DFT results

Task: estimate the r²SCAN+rVV10 result for a regular Al-O bond near the interface of amorphous Al2O3 on SnO(001) (0.4 Å into the amorphous Al2O3 from interface 1, total charge 0, reaction: Al-O + HF → Al-F + H-O) (remark: one path at one site in one model; the bonds that change differ from those named; an end point may not be fully relaxed; may include a change elsewhere in the stack; more than one step, with one saddle converged; HSE06 and r2SCAN have different tops; not checked against measurements).
Answer: saddle-point energy relative to the neutral site and HF at infinite separation 0.43 eV

Task: estimate the DD-PBE0 on HSE06 geometries result for the Lu_Hf-La_Hf associate in m-hafnium dioxide (charge -1, spin 1/2, about C1 symmetry, nucleus: Hf with 7 O at 2.04 to 2.22 Å, 3.03 Å from the atom with the most spin) (remark: this charge is never the stable one).
Answer: atomic spin population (Voronoi partitioning) -0.005 electrons

Task: estimate the r²SCAN+rVV10 result for Mo(CO)6 adsorbed on the bare (100) facet of Cu (associative (non-dissociative) adsorption at 0.99 nm⁻²) (remark: at best metastable, as a reacted form is lower in r2SCAN+rVV10).
Answer: closest bonding distance of adsorbate O to surface Cu 2.25 Å, closest bonding distance of adsorbate C to surface Cu 1.99 Å, largest Mo-C bond length change, adsorbed minus free molecule 0.212 Å and largest C-O bond length change, adsorbed minus free molecule 0.088 Å

Q: What does a collision-limit estimate on PBE0-D3(BJ) give for the gas-phase reaction YCl3(thf) → YCl3 + THF (thf: tetrahydrofuran) (remark: not checked against measurements)?
A: The log10 of an upper bound on the high-pressure rate constant in s⁻¹ at 200 °C is 1.7.

Q: What does HSE06 give for the H-decorated V_N near the interface between Si3N4 and the polar Al0.25Ga0.75N surfaces (depth 1.4 Å in Al0.25Ga0.75N from interface 1 between metal-polar (0001) Al0.25Ga0.75N and Si3N4) (remark: one site in one model; a metastable level; the passivant doesn't stay bonded at the defect; its depth differs with its charge; this method missed its lab check)?
A: The trap energy ET − EV for the +4/+3 transition, with respect to the Al0.25Ga0.75N valence band is 0.45 eV and the trap energy ET − EV for the +3/+2 transition, with respect to the Al0.25Ga0.75N valence band is 0.19 eV.

Q: What does r²SCAN+rVV10 give for a top Pb atom (originally bonded to 7 F) carrying 1 I (the surface has 1 F fewer) on beta-PbF2 (111) (surface area of 1.35 nm² per cell)?
A: The Bader charge of the Pb atom is 1.52 e, the outward relaxation of the Pb atom is -0.16 Å, the minimum Pb-surface bond length is 2.41 Å and the no. of Pb-surface bonds left is 6.

Task: estimate the harmonic transition-state theory on RPBE//rev-vdW-DF2 result for the cyclo[C(CH2)CCHCHCH]* → cyclo[C(CH2)CCCHCH]* + H* step on D0₂₃-ZrAl3(110) (Al termination).
Answer: 200 °C forward rate constant, log10(k/s⁻¹) 0.4, 300 °C forward rate constant, log10(k/s⁻¹) 2.6, 400 °C forward rate constant, log10(k/s⁻¹) 4.1 and log10 of the reverse rate constant in s⁻¹ at 300 °C, per site at unit coverages 0.7

Q: What does r²SCAN+rVV10 give for a gain peak (mostly the antisymmetric deformation of CH3 bonded to N; the higher in wavenumber of 2 such) in the infrared difference spectrum (after less before, reacting groups only, field normal to the surface, 20 cm-1 line width) of the step SiMe3(NMe2) → SiMe3* + NMe2* on bare beta-Si3N4 (0001) (in-plane cell area of 1.5 nm²) (remark: such values missed their lab check in r2SCAN+rVV10; the product may have lower forms)?
A: The harmonic vibrational frequency is 1511 cm⁻¹.